DFT results

1. Sc2SbTe (R3m): PET-OMat-S (machine-learned potential) E$_{form}$ -1.0 eV atom⁻¹
2. tetragonal Pt$_5$Cu (P4/mmm, no. 123): PBEsol E$_{form}$ 0.0 eV atom⁻¹
3. rhombohedral cadmium nitride (R$\bar{3}$c, no. 167): PBEsol E$_{form}$ 0.5 eV atom⁻¹; vs measured: Cd3N2 (Ia-3): formation enthalpy = 39.8 kcal/mol (298 K)
4. TiLi2 (P6/mmm): HSE06 E$_{form}$ 0.4 eV atom⁻¹
5. YTiPdCu (F-43m): r²SCAN E$_{form}$ -0.3 eV atom⁻¹
6. orthorhombic ordered Hf$_{0.5}$Zr$_{0.5}$Ir$_2$Ga (Cmmm, no. 65): SCAN (remark: doubtful: it includes the strain energy of another functional's geometry) E$_{form}$ -0.9 eV atom⁻¹
7. NaAg2Cl3 (I4/mmm): r2SCAN+D3(BJ) E$_{form}$ -1.1 eV atom⁻¹
8. orthorhombic ScInSb$_2$Te$_6$ (Imm2, no. 44): PBEsol E$_{form}$ -0.3 eV atom⁻¹
9. tetragonal NaBSiS$_4$ (I$\bar{4}$, no. 82): PBEsol E$_{form}$ -0.7 eV atom⁻¹
10. orthorhombic Pd$_9$Al$_2$In (Immm, no. 71): PET-MAD-S 1.6 (machine-learned potential) E$_{form}$ -0.6 eV atom⁻¹
11. orthorhombic La$_2$PtSi$_3$ (Imm2, no. 44): PBEsol E$_{form}$ -1.0 eV atom⁻¹
12. tetragonal LuRh$_2$PtB (P4/mmm, no. 123): optB88-vdW (remark: doubtful: it includes the strain energy of another functional's geometry) E$_{form}$ -0.9 eV atom⁻¹
13. monoclinic Rb$_2$CaThSe$_4$ (P2/m, no. 10): PET-MAD-S 1.6+D3(BJ) (machine-learned potential) E$_{form}$ -2.0 eV atom⁻¹
14. orthorhombic Ca$_2$Pd$_2$Cu (Immm, no. 71): PET-OMAD-S (machine-learned potential) E$_{form}$ -0.5 eV atom⁻¹
15. rhombohedral Ca$_2$OS (R$\bar{3}$m, no. 166): PBEsol (remark: doubtful: two programs disagree under PBEsol) E$_{form}$ -2.5 eV atom⁻¹
16. BaCu2Sn (R-3m): rev-vdW-DF2 E$_{form}$ -0.2 eV atom⁻¹
17. trigonal CsScBiH (P3m1, no. 156): HSE06 E$_{form}$ -0.5 eV atom⁻¹
18. orthorhombic Sr$_3$Zn$_4$ (Immm, no. 71): optB88-vdW (remark: doubtful: it includes the strain energy of another functional's geometry) E$_{form}$ -0.3 eV atom⁻¹
19. tetragonal SrYSi (P4/nmm, no. 129): MACE-MPA-0 (machine-learned potential) E$_{form}$ -0.4 eV atom⁻¹
20. triclinic Y$_2$W$_2$O$_9$ (P$\bar{1}$, no. 2): PBEsol E$_{form}$ -2.8 eV atom⁻¹
21. monoclinic ScBi$_2$S$_4$Br (C2/m, no. 12): r²SCAN E$_{form}$ -1.1 eV atom⁻¹
22. BiN2F5 (Immm): LDA (remark: doubtful: it includes the strain energy of another functional's geometry) E$_{form}$ -1.5 eV atom⁻¹
23. tetragonal Mn$_2$FeGa (P4/mmm, no. 123): WC (remark: doubtful: it includes the strain energy of another functional's geometry) E$_{form}$ 0.0 eV atom⁻¹
24. orthorhombic Cu$_2$MgGeS$_2$Te$_2$ (Fmm2, no. 42): optB88-vdW (remark: doubtful: it includes the strain energy of another functional's geometry) E$_{form}$ -0.5 eV atom⁻¹
25. orthorhombic BaSrSi (Pnma, no. 62): r²SCAN E$_{form}$ -0.5 eV atom⁻¹
26. TlInTi2O7 (C2): SevenNet-0 (machine-learned potential) E$_{form}$ -2.2 eV atom⁻¹
27. CaAgCu4 (F-43m): vdW-DF3-opt2 E$_{form}$ -0.2 eV atom⁻¹
28. ZnSnSb2 (R3m): PET-MAD-S 1.6 (machine-learned potential) E$_{form}$ -0.1 eV atom⁻¹
29. orthorhombic Sn$_4$N (Cmmm, no. 65): SCAN+rVV10 E$_{form}$ 0.4 eV atom⁻¹
30. AuInSn (Pmn21): HSE06 E$_{form}$ -0.1 eV atom⁻¹
31. tetragonal BeCd$_2$ZnTe$_4$ (I$\bar{4}$, no. 82): r2SCAN+D3(BJ) (remark: doubtful: it includes the strain energy of another functional's geometry) E$_{form}$ -0.5 eV atom⁻¹
32. rhombohedral Ta$_6$CSb (R$\bar{3}$, no. 148): MACE-MPA-0 (machine-learned potential) E$_{form}$ -0.1 eV atom⁻¹